crystal, space group, theory, remark, result, experiment
K2NiF4-type K₂MgF₄, -, PET-MAD-S 1.6 (machine-learned potential), -, elastic constant C44 21.87 GPa; Poisson's ratio (Hill average) 0.262; longitudinal speed of sound in a polycrystal 5.741 km/s; transverse speed of sound in a polycrystal 3.263 km/s; elastic Debye temperature 441.2 K, -
Ti₂CS₂, I4/mmm, PBE+D3(BJ), -, elastic constant C44 18.30 GPa, -
Ru, Fm-3m, GGA-PBE, -, elastic constant C44 251.5 GPa; Poisson's ratio (Hill average) 0.241; longitudinal speed of sound in a polycrystal 6.811 km/s; transverse speed of sound in a polycrystal 3.976 km/s; elastic Debye temperature 546.9 K, "Ru (P63/mmc): Debye temperature 600 K (0 K); Ru (hcp, P63/mmc): Poisson's ratio 0.25, longitudinal speed of sound 6530 m/s, or 6.53 km/s (293 K), transverse speed of sound 3740 m/s"
BaCaTi₂O₆, P4mm, rigid-ion Morse (force field), doubtful, elastic constant C44 119.2 GPa; Poisson's ratio (Hill average) 0.271; longitudinal speed of sound in a polycrystal 7.563 km/s; transverse speed of sound in a polycrystal 4.240 km/s; elastic Debye temperature 611.8 K, -
HfTiS₄, P3m1, PET-OMat-S+D3(BJ) (machine-learned potential), -, elastic constant C44 8.95 GPa; Poisson's ratio (Hill average) 0.257, -
Mn₂CoPd, P4/mmm, PET-OMat-S (machine-learned potential), -, elastic constant C44 94.07 GPa; Poisson's ratio (Hill average) 0.313; longitudinal speed of sound in a polycrystal 5.306 km/s; transverse speed of sound in a polycrystal 2.769 km/s; elastic Debye temperature 387.6 K, -
B2 ScPt, Pm-3m, GGA-PBE, -, elastic constant C44 52.88 GPa; Poisson's ratio (Hill average) 0.362; longitudinal speed of sound in a polycrystal 4.185 km/s; transverse speed of sound in a polycrystal 1.944 km/s; elastic Debye temperature 248.8 K, "Debye temperature 227 K (CsCl type, calorimetric, extrapolated to 0 K)"
Fe₂Co₄InSb, R-3m, MACE-MPA-0 (machine-learned potential), -, elastic constant C44 49.52 GPa, -
In₃AlAs₄, P3m1, SevenNet-l3i5+D3(BJ) (machine-learned potential), -, elastic constant C44 19.12 GPa, -
BaAg₂Se₂, I4/mmm, PET-OMat-S (machine-learned potential), -, elastic constant C44 12.33 GPa; Poisson's ratio (Hill average) 0.336; longitudinal speed of sound in a polycrystal 3.261 km/s; transverse speed of sound in a polycrystal 1.622 km/s; elastic Debye temperature 183.8 K, -
Ag₆InSn, P4/mmm, PET-OMat-S (machine-learned potential), -, elastic constant C44 23.68 GPa, -
RhCuAl₂, P4/mmm, PET-OMAD-S (machine-learned potential), -, elastic constant C44 103.9 GPa; Poisson's ratio (Hill average) 0.317; longitudinal speed of sound in a polycrystal 5.823 km/s; transverse speed of sound in a polycrystal 3.016 km/s; elastic Debye temperature 427.6 K, -